At the HSE level, the (010) surface plane of hafnium zirconium nitride (HfZr3N2) (Amm2) (thickness t = 7.6 Å) shows a density of states within about 0.2 eV of the Fermi level of 0.416 states/eV per atom.